Simulation summary

PBEsol ΔSCF on r2SCAN+rVV10 geometries run on amorphous SiO₂ with a surface Si-CH₃ density of 4.1 nm⁻², surface O atom (bonded to 2 Si, and to Hf of the adsorbate; 1.4 Å below the adsorbate-free surface's top heavy atom; one of 2 alike) beside intact adsorbed HfF4, surface coverage 0.69 nm⁻² (remark: its lab check passed, but had no case like this; one small patch, and a learned potential made the glass) finished: O 1s BE (vs. E_vac of the adsorbate-free surface, one-point calibration to experiment) = 537.59 eV, ΔE_B(O 1s) relative to the substrate line = 0.28 eV